{"compound": "O-deficient site (V_O) with added F close to the a-HfO2/a-In3GaZn2O8 interface", "system": "d_int = 2.0 Å (in a-HfO2, from interface #1)", "method": "HSE06", "remark": "one site in one model; a lower structure may be missing; not checked against measurements", "Eb (positive if bound) vs. interstitial F 5.7 Å into amorphous HfO2, EF at the valence band maximum of amorphous In3GaZn2O8 [eV]": -0.97, "F dissociation energy to interstitial F 5.7 Å into a-HfO2, EF at mid-gap of a-In3GaZn2O8 [eV]": 0.23, "fluorine binding energy with respect to interstitial F 5.7 Å into amorphous HfO2 (positive = bound), Fermi level at the conduction-band minimum of amorphous In3GaZn2O8 [eV]": 0.23}